Computed values

According to r²SCAN, Na3NpF7 [Cm] has a volume per atom of 15.0 Å³/atom.
At the r2SCAN+U level, Mg2CoV2O8 [Cmce] shows a volume per atom of 11.0 Å³/atom.